We ran TASK on interstitial H near the interface of Al2O3 on 4H-SiC(0001) (2.0 Å into the amorphous Al2O3 from interface 1, the Si face, (0001), of 4H-SiC against Al2O3, bonded to 1 O at charge +1, bonded to 2 Al at charge -1) (remark: one site in one model; shallow levels aren't counted) and found that its stable charge with the Fermi level at the VBM of 4H-SiC is 1 e and its stable charge with the Fermi level at the CBM of 4H-SiC is -1 e.
We ran B3LYP-D4/C-PCM on the second transition state in the aqueous cleavage of the Si-O bond of Si(CH3)(OH)2-OSiH3 (a cluster model of a low-k organosilicate) by F⁻ (3 further explicit waters, etchant at 1 mol/L, associative path; at this point: Si-O breaks) and found that its Si-O distance (bond to the leaving group) is 2.293 Å and its magnitude of the imaginary frequency is 166 cm-1.
When Cd diffusion along the Σ9 (221)[1-10] symmetric tilt grain boundary in fcc Cu is calculated with RPBE (remark: the same calculation in r2SCAN missed its lab check), the migration barrier of the pair of substitutional Cd and a vacancy on Cu sites (along [1-10]) is 0.70 eV, the migration barrier of the pair of substitutional Cd and a vacancy on Cu sites (along [11-4]) is 1.13 eV and the migration barrier of the Cd interstitial or interstitialcy (along [1-10]) is 0.46 eV.
We ran r²SCAN on an In atom (bonded to 6 O; 3.23 Å from the defect) at interstitial H (charge -1; as a hydroxyl; nearest metals Ga at 2.4 Å, Ga at 2.5 Å, Ga at 2.5 Å, Ga at 2.8 Å and In at 2.9 Å) in non-crystalline In-Ga oxide of metal composition In:Ga = 1:1 (remark: not checked against measurements; a learned potential made the glass; it may ionize in a larger cell; metals trap two of the electrons, and in HSE06 such forms are almost never as stable as charge +1; includes a lasting rearrangement of the glass; without the cell's charged background, about 0.2 eV higher per unit of positive charge; with the core hole its sign may differ) and found that its initial-state In 1s binding-energy shift (relative to its element's mean in the defect-free film) is -0.45 eV and its initial-state In 1s binding-energy shift (relative to the same atom without the defect) is -0.54 eV.
We ran r²SCAN + Boltzmann transport on LuGe$_{2}$ in Cmcm (remark: this method missed its lab check) and found that its electron mean free path at 295 K, as ρλ over the phonon-limited resistivity (along a) is 5.50 nm, its electron mean free path at 295 K, as ρλ over the phonon-limited resistivity (along b) is 4.97 nm, its electron mean free path at 295 K, as ρλ over the phonon-limited resistivity (along c) is 5.73 nm, its current-weighted electron mean free path at 295 K (along a) is 5.87 nm, its current-weighted electron mean free path at 295 K (along b) is 5.38 nm and its current-weighted electron mean free path at 295 K (along c) is 6.06 nm.
When an unsupported 8-cation-layer ZrO$_{2}$ ($\bar{1}$01) slab cleaved from the monoclinic P21/c phase (4 H$_{2}$O adsorbed on each surface per 35 Å² cell) is calculated with r²SCAN+rVV10 (remark: not checked against measurements), the mean bond length in cation layer 1 (counted from the surface, mean of both faces) is 2.146 Å, the mean bond length in cation layer 2 (counted from the surface, mean of both faces) is 2.145 Å, the mean bond length in cation layer 3 (counted from the surface, mean of both faces) is 2.143 Å and the mean bond length in cation layer 4 (counted from the surface, mean of both faces) is 2.143 Å.
When the reaction O-H* + Hf(NMe2)4 → O-Hf(NMe2)3* + HNMe2 (Hf(NMe2)4 = tetrakis(dimethylamido)hafnium) at a full inhibitor layer of trimethoxy(phenyl)silane (bound by SiPh(OMe)3 + H* → SiC8H11O2* + CH4O; 2.1 per nm²) on non-crystalline SiO$_{2}$ with 4.1 surface OH groups per square nanometer (A = 1.45 nm², P = 10 Pa) is calculated with transition-state theory on r²SCAN+rVV10 (remark: not checked against measurements; one patch of a glass that a learned potential made; the slab has a lower form; the top may be a constrained point on the way into the layer; with estimated vibrations), the Arrhenius activation energy of the reaction from the adsorbed state (250 °C) is 0.52 eV, the log10 of the prefactor of the reaction from the adsorbed state in s⁻¹ (250 °C) is 8.4, the log10 of the rate constant of the reaction from the adsorbed state in s⁻¹ (250 °C) is 3.3, the log10 of the reverse rate constant in s⁻¹ (250 °C) is 2.4 and the log10 of the reaction probability per collision (250 °C) is -8.5.
We ran r²SCAN on crystalline germanium (Fd-3m) with 2.0×10²⁰ cm⁻³ of tellurium impurities occupying 0.463% of the lattice sites (periodically doped with neutral impurities, r2SCAN cell parameters from before doping, excluding SOC, CB edge read at the L point) (remark: not checked against measurements; its carriers are neither clearly free nor bound) and found that its shift on doping of the lowest level into which the conduction band edge splits (majority spin) is -0.171 eV, its spectral weight of the lowest level into which the conduction band edge splits (majority spin) is 20 %, its shift on doping of the second-lowest level into which the conduction band edge splits (majority spin) is -0.022 eV and its spectral weight of the second-lowest level into which the conduction band edge splits (majority spin) is 75 %.